Computed values

r2SCAN+rVV10 run on Cs₂LaCeSe₄ [P3̄m1, trigonal] finished: minimum cerium–selenium bond distance d_min = 3.01 Å, minimum lanthanum–selenium bond distance d_min = 3.03 Å, minimum cesium–selenium bond distance d_min = 3.61 Å
r2SCAN run on iron thiogallate [I4̄2m, tetragonal] finished: bulk modulus = 50 GPa